According to DFT-PBEsol, a neutral In vacancy in In3Sn (Pm-3m) (32-atom cell, In-rich) (remark: doubtful) has a formation energy of 0.33 eV.

According to MS-PBEl, neutral O<sub>i</sub> in GaIrO<sub>4</sub> (I4<sub>1</sub>md) (24-atom simulation cell, with respect to the elemental phases) (remark: doubtful: it includes the strain energy of another functional's geometry) has a formation energy of 3.59 eV.

At the DFT-r2SCAN level, neutral V<sub>Hf</sub> in GaRh<sub>2</sub>Hf (I4/mmm) (32-atom simulation cell, with respect to the elemental phases) shows a formation energy of 3.68 eV.

According to DFT-HSE06, neutral Ge<sub>Ir</sub> (site 1 of 3) in ZnIr<sub>4</sub>La<sub>2</sub>Ge<sub>3</sub> (P-4m2) (30-atom simulation cell, with respect to the elemental phases) (remark: doubtful: it includes the strain energy of another functional's geometry) has a formation energy of 2.00 eV.

According to DFT-HSE06, neutral V<sub>Sc</sub> (site 3 of 4) in In<sub>3</sub>Sc<sub>4</sub>YN<sub>8</sub> (Pm) (32-atom simulation cell, with respect to the elemental phases) (remark: doubtful: it includes the strain energy of another functional's geometry) has a formation energy of 10.53 eV.

According to DFT (LDA), neutral V<sub>Sn</sub> (site 5 of 8) in ordered Sn<sub>0.8</sub>Ge<sub>0.2</sub>S<sub>0.9</sub>Se<sub>0.1</sub> (P1) (40-atom simulation cell, with respect to the elemental phases) (remark: doubtful: it includes the strain energy of another functional's geometry) has a formation energy of 0.99 eV.

At the DFT-r2SCAN level, neutral Cd<sub>Mg</sub> (site 3 of 3) in Zn<sub>2</sub>CdMg<sub>3</sub>Te<sub>6</sub> (Cm) (36-atom simulation cell, with respect to the elemental phases) shows a formation energy of 0.99 eV.

At the PET-MAD-S 1.6 (machine-learned potential) level, a neutral Pt vacancy in PtNiCuAl3 (P3m1) (36-atom cell, from the pure elements) shows a formation energy of 2.28 eV.

According to DFT-r2SCAN, neutral V<sub>Mo</sub> (site 4 of 4) in Mo<sub>7</sub>Ta (P4/mmm) (supercell of 32 atoms, under tantalum-rich conditions) has a formation energy of 3.34 eV.

According to PET-OMat-S (machine-learned potential), neutral Sn<sub>i</sub> in Sn<sub>2</sub>Pd<sub>3</sub>S<sub>2</sub> (I2<sub>1</sub>3) (28-atom simulation cell, with respect to the elemental phases) has a formation energy of 1.62 eV.

At the PET-MAD-S 1.6 (machine-learned potential) level, neutral F<sub>i</sub> in ordered Sn<sub>0.125</sub>Si<sub>0.875</sub> (P2<sub>1</sub>/m) (supercell of 32 atoms, under silicon-rich conditions) shows a formation energy of -2.16 eV.

At the BEEF-vdW level, neutral Sc<sub>Cu</sub> (site 1 of 2) in Cu<sub>4</sub>ScY<sub>5</sub> (P4/mmm) (40-atom simulation cell, with respect to the elemental phases) (remark: doubtful: it includes the strain energy of another functional's geometry) shows a formation energy of 1.64 eV.